Computed values

| Crystal | Space group | Case | Theory | AMSET thermopower at n = 10¹⁹ cm⁻³ and T = 600 K [uV/K] | AMSET-calculated power factor (PF) at 600 K, maximised over electron concentration [μW/(cm K²)] | zT_max (n-type, 600 K, assumed κ<sub>lat</sub>) |
|---|---|---|---|---|---|---|
| AgScSe2 | R-3m | temperature: 600, bands: hse06, carriers: electrons, doping: 19 | AMSET without the carriers' screening of phonons (r²SCAN's bands fitted to HSE06's, with spin-orbit coupling) | -534 | 17.7 | 0.64 |